Formula & Symmetry & Case & Theory & Remark & Result \\
\hline
gaseous TaCl2Br2 & - & name: dibromodichlorotantalum & G0W0@ωB97X-D3(BJ)//ωB97X-D3(BJ) & not checked against measurements & binding energy of occupied level 1 (counted from the highest, with levels of like energy grouped) 7.4 eV; binding energy of occupied level 2 (counted from the highest, with levels of like energy grouped) 11.0 eV; binding energy of occupied level 3 (counted from the highest, with levels of like energy grouped) 11.4 eV; binding energy of occupied level 4 (counted from the highest, with levels of like energy grouped) 11.6 eV; binding energy of occupied level 5 (counted from the highest, with levels of like energy grouped) 12.1 eV; binding energy of occupied level 6 (counted from the highest, with levels of like energy grouped) 12.3 eV \\
sinoite (Si2N2O) & - & Fe dopant on a Si site, μ_tot(q = +1) = 3 μB, μ_tot(q = 0) = 4 μB & DD-r2SCAN & the spin is unsure; such values missed their lab check & vertical emission energy if radiative (electron capture at charge +1) 6.01 eV; vertical photoionization energy (electron release from charge 0) 7.87 eV; vertical emission energy if radiative (hole capture at charge 0) 0.18 eV; vertical photoionization energy (hole release from charge +1) 2.03 eV \\
TiAl3 & I4/mmm & interstitial I, most stable site, I takes a site of Al and pushes that atom out, I next to 4 Ti and 8 Al, host Al displaced off the lattice sites & r2SCAN & - & vibrational energy ħω of I in the fixed host (lowest of three modes) 16 meV; vibrational energy ħω of I in the fixed host (middle of three modes) 19 meV; vibrational energy ħω of I in the fixed host (highest of three modes) 19 meV \\
TaC & Fm-3m, no. 225 & vacancy-assisted Pd migration, substitutional on the C site, paired with V_C & PBEsol on r2SCAN geometries & not checked against measurements; activation energies built on it missed their lab check & migration barrier (in all three dimensions) 3.20 eV; top of the highest hop in which the guest moves (above the lowest guest-vacancy pair) 2.78 eV \\